ωB97X-D3(BJ) run on gaseous CF3Br, name: bromotrifluoromethane finished: Hirshfeld charge q(C) = 0.21 e, q_Hirshfeld per F atom = -0.07 e, Hirshfeld charge q(Br) = 0.00 e
ωB97X-D3(BJ) run on gaseous CHI, name: iodomethylene (remark: a ground state's spin is unsure) finished: Hirshfeld charge q(C) = -0.13 e, Hirshfeld charge q(H) = 0.05 e, Hirshfeld charge q(I) = 0.08 e
ωB97X-D3(BJ) run on gaseous CH3, name: methyl radical finished: Hirshfeld charge q(C) = -0.13 e, q_Hirshfeld per H atom = 0.04 e, spin population (Hirshfeld) of the carbon atom = 0.84, Hirshfeld spin density on each hydrogen atom = 0.05
ωB97X-D3(BJ) run on gaseous CFCl, name: chlorofluoromethylene finished: Hirshfeld charge q(C) = 0.02 e, Hirshfeld charge q(F) = -0.02 e, Hirshfeld charge q(Cl) = 0.00 e
ωB97X-D3(BJ) run on gaseous CI4⁻, doublet, anion of: tetraiodomethane finished: Hirshfeld charge q(C) = -0.16 e, q_Hirshfeld per I atom = -0.21 e, spin population (Hirshfeld) of the carbon atom = 0.11, Hirshfeld spin density on each iodine atom = 0.22
ωB97X-D3(BJ) run on gaseous HNC⁺, doublet, cation of: hydrogen isocyanide finished: Hirshfeld charge q(C) = 0.58 e, sum of Hirshfeld atomic charges in the NH group = 0.42 e, spin population (Hirshfeld) of the carbon atom = 1.05, Hirshfeld group spin population ρ_spin(NH) = -0.05
ωB97X-D3(BJ) run on gaseous CH2FI, name: fluoroiodomethane finished: Hirshfeld charge q(C) = 0.00 e, q_Hirshfeld per H atom = 0.06 e, Hirshfeld charge q(F) = -0.10 e, Hirshfeld charge q(I) = -0.02 e
ωB97X-D3(BJ) run on gaseous CFI, name: fluoroiodomethylene finished: Hirshfeld charge q(C) = 0.01 e, Hirshfeld charge q(F) = 0.00 e, Hirshfeld charge q(I) = -0.01 e
ωB97X-D3(BJ) run on gaseous CCl2Br2⁺, doublet, rearranged, cation of: dibromodichloromethane (remark: the ion is at best metastable) finished: Hirshfeld charge q(C) = 0.04 e, q_Hirshfeld per Cl atom = 0.13 e, q_Hirshfeld per Br atom = 0.35 e, spin population (Hirshfeld) of the carbon atom = 0.02, Hirshfeld spin density on each chlorine atom = 0.00, Hirshfeld spin density on each bromine atom = 0.49
ωB97X-D3(BJ) run on gaseous CHFClBr⁻, doublet, in loosely held pieces, anion of: bromochlorofluoromethane finished: Hirshfeld charge q(C) = -0.03 e, Hirshfeld charge q(H) = 0.04 e, Hirshfeld charge q(F) = -0.10 e, Hirshfeld charge q(Cl) = -0.08 e, Hirshfeld charge q(Br) = -0.83 e, spin population (Hirshfeld) of the carbon atom = 0.69
ωB97X-D3(BJ) run on gaseous CF2ClI⁺, doublet, cation of: chlorodifluoroiodomethane finished: Hirshfeld charge q(C) = 0.19 e, q_Hirshfeld per F atom = 0.00 e, Hirshfeld charge q(Cl) = 0.18 e, Hirshfeld charge q(I) = 0.62 e, spin population (Hirshfeld) of the carbon atom = 0.01, Hirshfeld spin density on each fluorine atom = 0.00
ωB97X-D3(BJ) run on gaseous CFCl2, name: dichlorofluoromethyl radical finished: Hirshfeld charge q(C) = 0.05 e, Hirshfeld charge q(F) = -0.06 e, q_Hirshfeld per Cl atom = 0.01 e, spin population (Hirshfeld) of the carbon atom = 0.62, spin population (Hirshfeld) of the fluorine atom = 0.10, Hirshfeld spin density on each chlorine atom = 0.14